| compound | symmetry | theory | absolute local spin moment on Pu including SOC [Bohr magnetons] |
|---|---|---|---|
| Pu2Pt3Si5 | No. 72 | r2SCAN | 4.67 |